DFT results

With hybrid DFT (HSE06), we obtain for Sr₂PbTiO₆ (space group #14) a calculated smallest valence-to-conduction band separation at the same k-point of 2.18 eV.